DFT results

[r²SCAN] Ca2CuFeO3S [P4/nmm]: Neel temperature = 459 K, mean field temperature = 1080 K, Curie Weiss temperature = -1120 K, magnon bandwidth = 120 meV, fastest magnon speed = 49 km/s